At the rev-vdW-DF2 level, an ordered monolayer of the carboxylic acid C7H5F9O2 (R-COOH → RCOO* + ½ H2, R = 1H,1H,2H,2H-perfluorohexyl) on bare Cu(111) substrate (2-molecule cell, 3.64 molecules/nm²) shows a gauche defect count of the molecular tails of 0 per cell, an average number of bonds to the surface of 2 per molecule and a mean bonding distance between oxygen in the molecule and copper in the surface of 1.99 angstrom.

At the rev-vdW-DF2 level, an ordered monolayer of the carboxylic acid C9H18O2 (R-COOH → RCOO* + H*, R = octyl, H* on a surface anion) on pristine (001) facet of monoclinic-phase HfO2 (2-molecule cell, 2.53 molecules/nm²) (remark: includes a rearrangement of the surface) shows a gauche defect count of the molecular tails of 0 per cell, an average number of bonds to the surface of 2 per molecule and a mean bonding distance between oxygen in the molecule and hafnium in the surface of 2.19 angstrom.

According to rev-vdW-DF2, an ordered monolayer of the phosphonic acid C12H24F3O3P (R-PO(OH)2 → RPO3H* + ½ H2, R = 12,12,12-trifluorododecyl) on bare W(110) substrate (1-molecule cell, 4.72 molecules/nm²) has a gauche defect count of the molecular tails of 0 per cell, an average number of bonds to the surface of 3 per molecule and a mean bonding distance between oxygen in the molecule and tungsten in the surface of 2.27 angstrom.

At the rev-vdW-DF2 level, an ordered monolayer of the phosphonic acid C12H27O3P (R-PO(OH)2 → RPO3* + H2, R = dodecyl) on bare Co(0001) substrate (1-molecule cell, 4.76 molecules/nm²) shows a gauche defect count of the molecular tails of 0 per cell, an average number of bonds to the surface of 6 per molecule and a mean bonding distance between oxygen in the molecule and cobalt in the surface of 2.10 angstrom.

At the rev-vdW-DF2 level, an ordered monolayer of the sulfonic acid C10H5F17O3S (R-SO3H → RSO3* + H*, R = 1H,1H,2H,2H-perfluorodecyl, H* on a surface anion) on clean α-Al2O3(0001) surface (2-molecule cell, 3.41 molecules/nm²) shows a gauche defect count of the molecular tails of 0 per cell, an average number of bonds to the surface of 1.5 per molecule and a mean bonding distance between oxygen in the molecule and aluminum in the surface of 1.85 angstrom.

According to rev-vdW-DF2, an ordered monolayer of the thiol C8H18S (R-SH → RS* + ½ H2, R = octyl) on bare Ru(0001) (3.97 molecules per nm², 1 per cell) has a gauche defect count of the molecular tails of 0 per cell, an average number of bonds to the surface of 3 per molecule and a mean bonding distance between sulfur in the molecule and ruthenium in the surface of 2.35 angstrom.

According to rev-vdW-DF2, an ordered monolayer of the phosphonic acid C4H11O3P (R-PO(OH)2 → RPO3* + H2, R = butyl) on clean TiN(100) surface (2-molecule cell, 4.48 molecules/nm²) has a gauche defect count of the molecular tails of 0 per cell, an average number of bonds to the surface of 2.5 per molecule and a mean bonding distance between oxygen in the molecule and titanium in the surface of 1.91 angstrom.

According to rev-vdW-DF2, an ordered monolayer of the thiol C11H24S (R-SH → RS* + H*, R = undecyl, H* on a surface anion) on clean Cu2O(111) surface (1-molecule cell, 3.23 molecules/nm²) (remark: a non-stoichiometric surface may be more stable; includes a rearrangement of the surface) has a gauche defect count of the molecular tails of 0 per cell, an average number of bonds to the surface of 2 per molecule and a mean bonding distance between sulfur in the molecule and copper in the surface of 2.17 angstrom.

At the rev-vdW-DF2 level, an ordered monolayer of the thiol C11H22S (R-SH → RS* + ½ H2, R = undec-10-enyl) on bare Mo(110) substrate (1-molecule cell, 3.58 molecules/nm²) shows a gauche defect count of the molecular tails of 0 per cell, an average number of bonds to the surface of 3 per molecule and a mean bonding distance between sulfur in the molecule and molybdenum in the surface of 2.47 angstrom.

According to rev-vdW-DF2, an ordered monolayer of the phosphonic acid C11H25O3P (R-PO(OH)2 → RPO3H* + H*, R = undecyl, H* on a surface anion) on bare (101)-oriented anatase TiO2 substrate (2-molecule cell, 3.45 molecules/nm²) has a gauche defect count of the molecular tails of 0 per cell, an average number of bonds to the surface of 1.5 per molecule and a mean bonding distance between oxygen in the molecule and titanium in the surface of 2.00 angstrom.

At the rev-vdW-DF2 level, an ordered monolayer of the silanetriol C11H27NO3Si (O-H* + R-Si(OH)3 → O-Si(OH)2R* + H2O, R = 11-aminoundecyl) on α-cristobalite SiO2(101) with 4.9 single silanols per nm² (4.9 molecules per nm², 2 per cell) (remark: the silanes aren't cross-linked) shows a gauche defect count of the molecular tails of 0 per cell, an average number of bonds to the surface of 1 per molecule and a mean bonding distance between silicon in the molecule and oxygen in the surface of 1.67 angstrom.

According to rev-vdW-DF2, an ordered monolayer of the sulfonic acid C12H26O3S (R-SO3H → RSO3* + H*, R = dodecyl, H* on a surface anion) on pristine (001) facet of monoclinic-phase WO3 (2-molecule cell, 3.69 molecules/nm²) (remark: protons moved, so the layer isn't quite the equation's product) has a gauche defect count of the molecular tails of 0 per cell, an average number of bonds to the surface of 1 per molecule and a mean bonding distance between oxygen in the molecule and tungsten in the surface of 2.25 angstrom.

At the rev-vdW-DF2 level, an ordered monolayer of the silanetriol C10H7F17O3Si (O-H* + R-Si(OH)3 → O-Si(OH)2R* + H2O, R = 1H,1H,2H,2H-perfluorodecyl) on (0001)-oriented β-Si3N4 functionalized with OH (6.0 nm⁻²) and NH (6.0 nm⁻²) (1-molecule cell, 2 molecules/nm²) (remark: the silanes aren't cross-linked) shows a gauche defect count of the molecular tails of 0 per cell, an average number of bonds to the surface of 1 per molecule and a Si(molecule)–O(surface) bond length of 1.64 angstrom.

At the rev-vdW-DF2 level, an ordered monolayer of the thiol C10H5F17S (R-SH → RS* + ½ H2, R = 1H,1H,2H,2H-perfluorodecyl) on bare Ta(110) (3.72 molecules per nm², 2 per cell) shows a gauche defect count of the molecular tails of 1 per cell, an average number of bonds to the surface of 4 per molecule and a mean bonding distance between sulfur in the molecule and tantalum in the surface of 2.59 angstrom.